DFT results

- rhombohedral GaZnAsS (space group No. 160), (11-20) facet, 13.7 Å film: r2SCAN surface energy per unit area 0.60 J/m2
- orthorhombic Ru₆V₅Si (space group No. 65), (010) facet, 6.3 Å film: HSE06 (remark: doubtful: it includes the strain energy of another functional's geometry) surface energy per unit area 2.72 J/m2
- rhombohedral Li₂HCl (space group No. 166), (11-20) facet, 11.6 Å film: r2SCAN surface energy per unit area 0.31 J/m2
- trigonal InHgCsCl₆ (space group No. 149), (11-20) facet, 6.8 Å film: PET-OMat-S (machine-learned potential) surface energy per unit area 0.05 J/m2
- tetragonal Rh₂FeTi₃ (space group No. 123), (101) facet, 8.4 Å film: HISS (remark: doubtful: it includes the strain energy of another functional's geometry) surface energy per unit area 2.83 J/m2
- tetragonal Ga₂SiS (space group No. 122), (110) facet, 11.7 Å film: PBEsol surface energy per unit area 0.73 J/m2
- hexagonal Ni₃HfGe₂ (space group No. 194), (10-10) facet, 10.5 Å film: SevenNet-0 (machine-learned potential) surface energy per unit area 1.24 J/m2
- PdNiIn3 (space group P-3m1), (10-10) surface, 3.8 Å film: r2SCAN surface energy per unit area 1.25 J/m2